When Mg_Hf-V_O in m-hafnium oxide (O site with 3 Hf ligands, mean bond length 2.08 Å, net spin moment 0 μB when the charge is +2 and 1 μB when it is +1) is calculated with HISS (remark: one charge is never the lowest (negative U); such values missed their lab check), the vertical emission energy if radiative (electron capture at charge +2) is 0.45 eV.

When the Ir_V defect in hexagonal V2AlC (vanadium aluminum carbide) [P6_3/mmc] is calculated with PBEsol on r2SCAN geometries (remark: not checked against measurements), the solution energy (against bulk Ir and bulk V) is 1.46 eV.

When the band of the C-C stretch of CH3 bonded to C (the lower in wavenumber of 2 such; 2 modes per cell) at the reacting site after the step O-H* + SiMe3(NEt2) → O-SiMe2(NEt2)* + CH4 on amorphous SiO2 slab bearing 4.1 OH per square nanometer of surface (computational cell 1.5 nm² in area) is calculated with rev-vdW-DF2 (remark: not checked against measurements; one small patch, and a learned potential made the glass; the product may have lower forms), the infrared intensity (per cell, field normal to the surface) is 1.5 km/mol.

We ran HSEsol on Hf_Al-Mg_Al in theta-alumina (minimum-energy configuration at every charge state) (remark: not checked against measurements) and found that its transition level above valence band (+1/0) is 0.09 eV, its pressure coefficient of the transition level's height above the valence band (+1/0) is -7 meV/GPa and its pressure coefficient of the transition level's depth below the conduction band (+1/0) is 52 meV/GPa.

We ran optB88-vdW//rev-vdW-DF2 on N2O adsorbed on Ir(111) precovered with 1.9 (MeCp) per nm² (1.61 nm² cell) (remark: the same calculation in rev-vdW-DF2 missed its lab check on clean surfaces; the clean surface's cell may differ in width) and found that its change in adsorption energy from the clean surface (positive if weaker) is -0.32 eV.

We ran r2SCAN+rVV10 on the etch step (*N)2Si(OH)2 + H2O(g) + H2O(g) → (*N)Si(OH)3 + *NH + H2O(g) (H2O breaking the Si-N back bond, with a second H2O as the proton's relay; once the site has reacted with 1 H2O; the site also has a dative bond to *NH2) on (0001)-oriented β-Si3N4 covered by OH and NH species at respective areal densities of 6.0 and 6.0 per nm² (simulation box with 1.50 nm² in-plane area) (remark: the saddle covers only part of the step; the surface is metastable, as it has a lower form) and found that its change in the cell's outward dipole (at the transition state, from the surface before the step) is 0.33 e Å.

When the reaction MoCp2Cl2* → MoCpCl2* + (Cp)* on Mo(110) precovered with 14.3 Zn per nm² (slab area 1.75 × 10⁻¹⁴ cm² per cell) is calculated with harmonic transition-state theory on rev-vdW-DF2 (remark: this method missed its lab check on clean surfaces' barriers; the path may rise further; only an estimate, as no saddle converged; may be too fast, as any rise to the separated fragments isn't counted), the log10 of the forward rate constant in s⁻¹ (200 °C) is -2.5, the log10 of the forward rate constant in s⁻¹ (300 °C) is 0.3, the log10 of the forward rate constant in s⁻¹ (400 °C) is 2.3 and the log10 of the reaction probability per collision from the gas (300 °C) is -6.5.

We ran PBEsol on HSE06 geometries on Ca on Sn's site in rutile SnO2 [P42/mnm] (charge +1, spin 3/2, about Cs symmetry, nucleus: Sn with 6 O at 2.00 to 2.13 Å, 2.13 Å from the atom with the most spin) (remark: the ground state is unsure; not a gapped ground state in this method) and found that its net spin on the atom (in its Voronoi cell) is -0.006 electrons.

We ran r²SCAN on hexagonal ZnO (zinc oxide) [P6_3mc] (wurtzite-type, uniaxial tension along [2-1-10] superimposed on a constant 4 GPa hydrostatic pressure, other stresses relaxed, stress and strain excluding the hydrostatic preload) and found that its lowest phonon frequency (over a small supercell's wavevectors without the translations, negative if imaginary, at 15% tensile strain) is 1.93 THz.

We ran HSE06 on S on Si's site next to Zn on Si's site in diamond cubic Si [Fd-3m] (in its lowest form at each charge) and found that its isotropic principal value of the elastic dipole (positive if it expands the crystal) (charge 0) is 0.7 eV.

We ran LAK on r2SCAN geometries on an In atom (bonded to 6 O; 3.40 Å from the defect) at an O vacancy holding one H (charge -1; as H on metal; the missing O was bonded to 2 In and 1 Ga; nearest metals In at 1.9 Å, In at 2.0 Å, Ga at 2.8 Å, In at 3.4 Å and In at 3.4 Å) in amorphous indium-gallium oxide (2:1 In:Ga) (remark: such values missed their lab check, which had only other elements; a learned potential made the glass; it may ionize in a larger cell; metals trap two of the electrons, and in HSE06 such forms are almost never as stable as charge +1; includes a lasting rearrangement of the glass; the sign means little, as η is near 1) and found that its quadrupole coupling C_Q of ¹¹⁵In is -299 MHz.

When interstitial O near the interface of SiO2 on the polar faces of 4H-SiC (interface 1, SiO2 against the Si face ((0001)) of 4H-SiC, 4.6 Å into the 4H-SiC, bonded to 1 C and 1 Si when charged 0, to 3 Si when charged -2) is calculated with HISS (remark: one site in one model; the same calculation in HSE06 missed its lab check), the transition level above valence band of 4H-SiC (0/-2) is 3.32 eV.